Calculated properties

compound	case	method	remark	ΔE_seg from a bulk Cu interstitial site (negative = attractive) [eV]
B at the Σ13 (320)[001] symmetric tilt grain boundary in fcc Cu	most stable interstitial site, one solute atom per 0.69 nm²	r2SCAN meta-GGA	this method missed its lab check	-1.58